DFT results

[MACE-MPA-0 (machine-learned potential)] MgHf12In3 (P4/mmm, tetragonal), neutral antisite In on the Hf sublattice (site 2 of 5), 32-atom simulation cell, with respect to the elemental phases: formation energy E_f = 0.02 eV
[r2SCAN meta-GGA] TaTi5O12 (C2/m, monoclinic), S atom occupying an O lattice site (site 2 of 5), 1/24 substitution: lattice parameter a = 8.998 Å, lattice parameter b = 6.554 Å, lattice parameter c = 7.393 Å, ⟨dNN⟩ (dopant site, 3-fold coordination) = 2.309 Å, ΔV_atom/V_atom = 3.365 %
[DFT (PBEsol)] IrRh2 (I41/amd): density of electronic states g(E) within roughly 0.4 eV on either side of the Fermi level = 1.201 states/eV per atom
[HSE06 hybrid DFT] Nb11W5 (Pm-3m, cubic), neutral Nb-site vacancy (next to 3 Nb and 5 W), 32-atom cell, W-rich growth conditions (remark: doubtful: it includes the strain energy of another functional's geometry): formation energy E_f = 4.11 eV